First-principles data

## Zn2GeSiN4 [P21]
PBE results
remark: doubtful
hole conductivity effective mass (directional harmonic mean): 0.846 mₑ

## HfZrO4 [P21/m], -1.5% biaxial strain in the (010) plane
PBE results
remark: doubtful: the differences between the cells may be largely numerical noise or rounding
hole conductivity effective mass (directional harmonic mean): 1.647 mₑ

## KTlCl2 [P-3m1]
PW91 results
hole conductivity effective mass (directional harmonic mean): 1.231 mₑ

## w-BN, (11-20)-plane biaxial strain: +0.8%
vdW-DF-cx results
hole conductivity effective mass (directional harmonic mean): 0.694 mₑ
total energy per atom referenced to zero strain: 2.490 meV/atom
mean in-plane stress σ_∥ (positive = tensile): 8.201 GPa

## CuPt-ordered In0.5Al0.5P, (0001)-plane biaxial strain: -2.4%
PW91 results
hole conductivity effective mass (directional harmonic mean): 0.277 mₑ

## AlB4N5 [R3m]
GFN1-xTB (tight binding) results
hole conductivity effective mass (directional harmonic mean): 2.795 mₑ
VRH shear modulus G: 211.1 GPa
Hill Young's modulus E_H: 510.3 GPa
second-order elastic constant C11: 613.1 GPa
second-order elastic constant C12: 134.9 GPa

## SnMgN2 [P3m1, No. 156]
mBJ results
remark: doubtful
hole conductivity effective mass (directional harmonic mean): 0.712 mₑ

## Pb2SnTiO6 [R3m]
PBEsol+U results
hole conductivity effective mass (directional harmonic mean): 0.885 mₑ

## sinoite (Si2N2O), [001] axis strained uniaxially by -1%
PBEsol results
hole conductivity effective mass (directional harmonic mean): 2.328 mₑ
total energy per atom referenced to zero strain: 1.195 meV/atom
tension-positive uniaxial stress: -2.980 GPa

## InAl3N4 [P3m1], at 5 GPa
PBE+D3(BJ) results
hole conductivity effective mass (directional harmonic mean): 0.739 mₑ

## ordered Mg0.2Zn0.8O [R-3m, No. 166]
PBE results
remark: doubtful
hole conductivity effective mass (directional harmonic mean): 1.113 mₑ

## Al2YScN4 [Pm, No. 6]
PBE results
hole conductivity effective mass (directional harmonic mean): 1.917 mₑ

## HfGeO4 [Cmmm, No. 65]
PBE results
hole conductivity effective mass (directional harmonic mean): 1.713 mₑ
VRH shear modulus G: 108.4 GPa
Hill Young's modulus E_H: 275.1 GPa
Poisson's ratio from the Hill-averaged bulk and shear moduli: 0.269
longitudinal acoustic velocity (polycrystalline average): 6.660 km/s

## TiSiO4 [C2, No. 5]
PBEsol results
remark: doubtful
hole conductivity effective mass (directional harmonic mean): 2.067 mₑ

## NbTaAgLiO6 [R3, No. 146]
PW91 results
remark: doubtful
hole conductivity effective mass (directional harmonic mean): 1.947 mₑ

## SnHfS3O [Cm, No. 8], +3.6% strain along the [010] axis, no transverse cell relaxation
r²SCAN results
hole conductivity effective mass (directional harmonic mean): 1.217 mₑ
total energy per atom referenced to zero strain: 12.11 meV/atom
tension-positive uniaxial stress: 5.052 GPa